First-principles data

r2SCAN gives In2SnTeO8 in Cmmm (at 300 K) a lattice thermal conductivity of 22 W/(m·K), an isotopically pure lattice thermal conductivity of 22 W/(m·K), a polycrystalline lattice thermal conductivity (100 nm grain size) of 12 W/(m·K), a thermal diffusivity of the lattice of 8.7 mm²/s, a volumetric specific heat at constant volume of 2.51 MJ/(m³ K) and a heat-capacity-weighted relative anharmonic linewidth (% of phonon frequency) of 1.1.
r2SCAN predicts that intermetallic Zr2Pt2GaBi in I-42d, no. 122 (temperature: 600 K) has a lattice thermal conductivity of 4.3 W/(m·K), an isotopically pure lattice thermal conductivity of 4.3 W/(m·K), a polycrystalline lattice thermal conductivity (100 nm grain size) of 2.7 W/(m·K), a thermal diffusivity of the lattice of 2.2 mm²/s, a volumetric specific heat at constant volume of 1.92 MJ/(m³ K) and a heat-capacity-weighted relative anharmonic linewidth (% of phonon frequency) of 1.2.
r2SCAN+U gives CrVO3 (chromium vanadium oxide) in R-3, no. 148 (temperature: 300 K) a lattice thermal conductivity of 34 W/(m·K), an isotopically pure lattice thermal conductivity of 34 W/(m·K), a polycrystalline lattice thermal conductivity (100 nm grain size) of 18 W/(m·K), a thermal diffusivity of the lattice of 11 mm²/s, a volumetric specific heat at constant volume of 3.04 MJ/(m³ K) and a heat-capacity-weighted relative anharmonic linewidth (% of phonon frequency) of 0.63.
r2SCAN gives Cu2SiTe2Se in Cmc21, no. 36 (temperature: 300 K) a lattice thermal conductivity (κl) along [100] of 4.9 W/(m·K), a lattice thermal conductivity along the b axis of 4.8 W/(m·K) and a κL,c of 5.2 W/(m·K).
r2SCAN gives CoCr2Se3S in Cm, no. 8 (temperature: 600 K) a lattice thermal conductivity (κl) along [100] of 1.3 W/(m·K), a lattice thermal conductivity along the b axis of 2.3 W/(m·K) and a κL,c of 1.9 W/(m·K).
r2SCAN gives BiGaCr2S6 in P21/m (at 300 K) a lattice thermal conductivity (κl) along [100] of 2.4 W/(m·K), a lattice thermal conductivity along the b axis of 14 W/(m·K) and a κL,c of 2.9 W/(m·K).
r2SCAN predicts that LiNd2OsO6 (lithium neodymium osmium oxide) in P21/c, no. 14 (temperature: 600 K) has a lattice thermal conductivity (κl) along [100] of 2.0 W/(m·K), a lattice thermal conductivity along the b axis of 1.7 W/(m·K) and a κL,c of 2.1 W/(m·K).
r2SCAN+rVV10 predicts that La3MnGaSe7 in P63 (at 600 K) has a lattice thermal conductivity of 0.71 W/(m·K), an isotopically pure lattice thermal conductivity of 0.71 W/(m·K), a polycrystalline lattice thermal conductivity (100 nm grain size) of 0.62 W/(m·K), a thermal diffusivity of the lattice of 0.44 mm²/s, a volumetric specific heat at constant volume of 1.60 MJ/(m³ K) and a heat-capacity-weighted relative anharmonic linewidth (% of phonon frequency) of 5.1.
r2SCAN+rVV10 predicts that Se2S in C2 (at 600 K) has a lattice thermal conductivity of 0.89 W/(m·K), an isotopically pure lattice thermal conductivity of 0.89 W/(m·K), a polycrystalline lattice thermal conductivity (100 nm grain size) of 0.80 W/(m·K), a thermal diffusivity of the lattice of 0.57 mm²/s, a volumetric specific heat at constant volume of 1.56 MJ/(m³ K) and a heat-capacity-weighted relative anharmonic linewidth (% of phonon frequency) of 7.8.
r2SCAN+rVV10 gives TaOI2 in C2/m, no. 12 (temperature: 600 K) a lattice thermal conductivity (κl) along [100] of 0.89 W/(m·K), a lattice thermal conductivity along the b axis of 11 W/(m·K) and a κL,c of 6.0 W/(m·K).
r2SCAN predicts that Ba6Lu2W3O18 in R-3m (at 300 K) has a lattice thermal conductivity (κl) along [100] of 2.9 W/(m·K), a lattice thermal conductivity along the b axis of 2.9 W/(m·K) and a κL,c of 1.9 W/(m·K).
r2SCAN gives Li2EuSiO4 in P3121, no. 152 (temperature: 300 K) a lattice thermal conductivity of 3.5 W/(m·K), an isotopically pure lattice thermal conductivity of 3.5 W/(m·K), a polycrystalline lattice thermal conductivity (100 nm grain size) of 2.5 W/(m·K), a thermal diffusivity of the lattice of 1.3 mm²/s, a volumetric specific heat at constant volume of 2.60 MJ/(m³ K) and a heat-capacity-weighted relative anharmonic linewidth (% of phonon frequency) of 2.1.